## La3SnC [Pnma, orthorhombic]
DFT (r2SCAN) results
mass density: 6.42 g/cm^3
formation energy ΔEcp relative to the most competing phases: 66 meV/atom
E_coh: 5.08 eV per atom
density of states at the Fermi level: 0.59 per eV per atom

## Rh2CoAl [Fm-3m, cubic]
DFT (r2SCAN) results
mass density: 9.32 g/cm^3
E_coh: 5.33 eV per atom
density of states at the Fermi level: 0.821 per eV per atom